compound, case, method, remark, mean bulk cation–anion polar displacement along the out-of-plane direction [Å]
a shorted capacitor of wurtzite ZnO (0001) between N-ended VN(111) electrodes, "8 cation planes thick, rock-salt VN strained to fit the film, abrupt single-domain model", r2SCAN+rVV10, not checked against measurements, 0.63
(0001)-oriented wurtzite Al0.75Y0.25N between short-circuited nitrogen-terminated HfN(111) electrodes, "8 cation planes thick, ordered alloy with zigzag chains of the rarer cation, rock-salt HfN strained to fit the film, abrupt single-domain model", r2SCAN+rVV10, not checked against measurements, 0.57
short-circuited Pt(111)/wurtzite AlN(0001)/Pt(111) capacitor, "8 cation planes thick, fcc Pt strained to fit the film, abrupt single-domain model, with 1 N added for each outermost cation at its top interface, polarized away from the top interface", r2SCAN+rVV10, not checked against measurements, 0.59
wurtzite-phase ZnO(0001) film with top and bottom CoAl(110) electrodes shorted together, "8 cation planes thick, CsCl-type CoAl strained to fit the film, single domain", r2SCAN+rVV10, not checked against measurements, 0.63